Compound  Space group  Case  Method  Heat of formation [eV atom⁻¹]  expt.
rhombohedral BaTl4SnPo4  No. 166  -  r2SCAN+rVV10  -0.5  -
BaGd2P2  I4/mmm  -  r2SCAN  -1.4  -
LiYGe  Pnma  no spin  HSE06  -0.8  -
scheelite-type SrCrO4  -  -  r2SCAN+rVV10  -2.6  SrCrO4 (monoclinic, P21/c): formation enthalpy -1435 kJ/mol
Ca2TiSiO6  P21/c  -  HSE06  -3.1  -
tetragonal Ba2FeSnO6  No. 99  -  r2SCAN  -2.3  -
tetragonal Sr2FeHfO6  No. 120  -  r2SCAN+U  -3.0  -
tetragonal Li5Yb2Bi2As  No. 107  -  r2SCAN+rVV10  -0.8  -
monoclinic CsCr2F6  No. 5  -  PBE+U  -3.0  -
AcTe  Fm-3m  -  r2SCAN+rVV10  -1.8  -
O3N2H6S  R3  -  r2SCAN+D4  -0.7  -
monoclinic TlNbOCl4  No. 5  -  r2SCAN+rVV10  -1.8  -